Computed values

Task: estimate the DD-RSH-CAM result for a Nb_Ga center in cubic gallium phosphide (remark: less sure for a partly filled d or f shell).
Answer: (+/0) defect level above the top of the valence band 0.57 eV, (+/0) defect level below the bottom of the conduction band 1.74 eV, (0/-) defect level above the top of the valence band 2.17 eV and (0/-) defect level below the bottom of the conduction band 0.15 eV

Q: What does r2SCAN give for the Bi_Ge–Vac_Ge center in diamond-cubic germanium [Fd-3m, #227] (lowest-energy structure taken separately for each charge) (remark: the spin is unsure)?
A: The (0/-) defect level above the top of the valence band is 0.06 eV, the pressure derivative of the (0/-1) level position above the valence-band maximum is -2 meV/GPa and the d[EC − ε(0/-1)]/dP is 49 meV/GPa.

Q: What does r2SCAN with HSE06 band edges give for a Be_Sc center in cubic scandium oxide [Ia-3, #206] (24d site, 6-fold O coordination, mean distance 2.12 Å) (remark: a charge may not be stable; the host's gap may be too narrow; the carriers probably lie mostly on the host's atoms; this method missed its lab check)?
A: The (3+/2+) defect level above the top of the valence band is 0.64 eV, the (3+/2+) defect level below the bottom of the conduction band is 5.05 eV, the (2+/+) defect level above the top of the valence band is 0.84 eV and the (2+/+) defect level below the bottom of the conduction band is 4.86 eV.

Task: estimate the DD-r2SCAN result for a Vac_Zn center in zincblende zinc selenide (lowest-energy structure taken separately for each charge) (remark: not checked against measurements).
Answer: (-/2-) defect level above the top of the valence band 0.81 eV, pressure derivative of the (-1/-2) level position above the valence-band maximum -10 meV/GPa and d[EC − ε(-1/-2)]/dP 80 meV/GPa